CdAl2Te4 in No. 121 by DD-r2SCANH with spin-orbit coupling => excess of the smallest direct bandgap over the fundamental bandgap at the DD-r2SCANH level 0.00 eV